[r²SCAN] NbCrP (P-62m) (remark: doubtful: it includes the strain energy of another functional's geometry): formation energy per atom = -0.69 eV atom⁻¹
[LDA] Y3SnTe2 (C2/c), I_{Te} (site 2 of 2), substitution level 1/12: electronic DOS in a window of about ±0.4 eV centered on the Fermi energy = 0.383 states/eV per atom
[SevenNet-l3i5 (machine-learned potential)] Ru4RhAl5 (P4/m): polycrystalline shear modulus in the Voigt-Reuss-Hill approximation = 70.88 GPa, Young's modulus (Voigt–Reuss–Hill average) = 191.0 GPa, elastic stiffness coefficient c11 = 311.0 GPa, elastic stiffness coefficient c12 = 165.7 GPa, elastic stiffness coefficient c13 = 148.4 GPa, elastic stiffness coefficient c33 = 327.8 GPa
[PBEsol] Co4Pd2Ni (R3m): net magnetic moment μ = 1.17 μB per atom
[MS0] NiCu5Al2 (P4/mmm): electronic DOS in a window of about ±0.4 eV centered on the Fermi energy = 0.365 states/eV per atom
[r²SCAN] ordered Hf2Ga0.5Al0.5N (P-6m2), V_{Al}^{0}, 32 atoms/cell: avg. 1NN radial relaxation around the defect (+ outward, − inward) = -0.015 Å, maximum displacement of a host atom from its unrelaxed position = 0.062 Å
[r²SCAN] (110)-oriented zircon-type LuCrO4 surface, t_film = 9.9 Å: net magnetic moment μ = 0.17 μB per atom
[r²SCAN] Hf2NiCu3Al2 (P3m1), Sc substituting for Hf (14-fold site), 1 in 8: ΔE_sub = -0.09 eV
[r²SCAN] ordered Sn0.125Ge0.125Si0.75 (Pmm2), V_{Ge}^{0}, 32 atoms/cell: avg. 1NN radial relaxation around the defect (+ outward, − inward) = -0.100 Å, maximum displacement of a host atom from its unrelaxed position = 0.141 Å
[PBEsol+SOC] LiSr2CuO4 (P4/mmm), Cu_{Li}^{0}, 32 atoms/cell (remark: doubtful): total spin magnetic moment of the cell = 0.222 μB, maximum local spin moment = 0.081 μB, max. abs. orbital moment on a single atom = 0.018 μB
[SevenNet-0 (machine-learned potential)] Ti10PdSb5 (C2), V_{Sb}^{0} (next to 10 Ti), vs. pure elements, 32 atoms/cell: E_f = 3.20 eV
[r²SCAN] Sn2Si4CGe5 (R3): calculated bandgap = 0.00 eV